With HSE, we obtain for amorphous Ge31Si8Se61 (remark: a learned potential made the glass) a calculated band gap excluding tail states of 2.238 eV.
Calculations on amorphous Zr0.48Si0.26Hf0.17La0.09O1.955 with r²SCAN (remark: a learned potential made the glass) yield a static dielectric constant of 15.853.
With HSE, we obtain for amorphous As16Te84 (remark: a learned potential made the glass) a calculated band gap excluding tail states of 1.108 eV.
Calculations on amorphous SiBCaOxNy (Si:B:Ca = 88:6:6, O:N = 32:68) with r2SCAN+rVV10 (remark: a learned potential made the glass) yield a specific heat capacity in the harmonic approximation at 500 K of 0.961 J/(g K) and a specific heat capacity in the harmonic approximation at 600 K of 1.03 J/(g K).
Calculations on amorphous As26Se24Te50 with r2SCAN+rVV10 (remark: a learned potential made the glass) yield a specific heat capacity in the harmonic approximation at 500 K of 0.241 J/(g K) and a specific heat capacity in the harmonic approximation at 600 K of 0.242 J/(g K).
With r2SCAN+rVV10, we obtain for amorphous La0.74Al0.2Zr0.06O1.53 (remark: a learned potential made the glass; this method failed its lab check; its conductivities tend to be low) a κ_AF at 600 K of 0.824 W/m-K.
With r2SCAN+rVV10, we obtain for amorphous Zr0.51Pb0.49O1.51 (remark: a learned potential made the glass; this method failed its lab check; its conductivities tend to be low) a κ_AF at 600 K of 0.600 W/m-K.
With r²SCAN, we obtain for amorphous Si0.51B0.31Al0.18O1.755 (remark: a learned potential made the glass) a static dielectric constant of 4.037.
With r2SCAN+rVV10, we obtain for amorphous Sb12Se13Te75 (remark: a learned potential made the glass) a mass density of 5.699 g/cc, an elastic modulus of 19.758 GPa, an average CN of 2.393, a bond length averaged over all bonds of 2.818 angstrom and a formation energy relative to the pure elements of 0.065 eV atom⁻¹.
Calculations on amorphous Si0.66N0.26C0.08 (2.588 g/cm3) with r2SCAN+rVV10 (remark: a learned potential made the glass) yield a Cahill minimum lattice thermal conductivity at 300 K of 1.3 W/m-K, a Cahill–Pohl κ_min(T → ∞) of 1.7 W/m-K, a longitudinal wave velocity of 8.48 km/s and a transverse sound velocity v_t of 5.02 km/s.
With r2SCAN+rVV10, we obtain for amorphous Si–C–N–H (20 at.% Si, 55 at.% C, 18 at.% N and 7 at.% H, 2.419 g/cm3) (remark: a learned potential made the glass) an elastic modulus of 200.791 GPa, an average CN of 3.288, a bond length averaged over all bonds of 1.620 angstrom, a formation energy relative to the pure elements of 0.025 eV atom⁻¹ and a p of 1.138 GPa.
With r2SCAN+rVV10, we obtain for amorphous As29Se15Te56 (remark: a learned potential made the glass; its conductivities tend to be high) a Cahill minimum lattice thermal conductivity at 300 K of 0.24 W/m-K, a Cahill–Pohl κ_min(T → ∞) of 0.24 W/m-K, a longitudinal wave velocity of 2.16 km/s and a transverse sound velocity v_t of 1.17 km/s.